Simulation summary

vitreous GeSe2, reaction Se-Se + H2S → Se-SH + H-Se of one molecule with one Se-Se bond, at one 2.36 Å bond picked as typical, with the attacked Se bonded to 1 Se and 1 Ge, and the leaving Se to 1 Ge and 1 Se at an angle of 98° to the bond by transition-state theory on r2SCAN+rVV10 (remark: not checked against measurements; a learned potential made the glass; other bonds change too; may be several orders of magnitude too high; the highest of 2 saddles; no tunnelling or back reaction) => log10 of the rate constant in s⁻¹ (once the molecule is beside the bond, 25 °C) -20.3, log10 of the rate per bond in s⁻¹ (in equilibrium with the gas at 1 bar, 25 °C) -24.8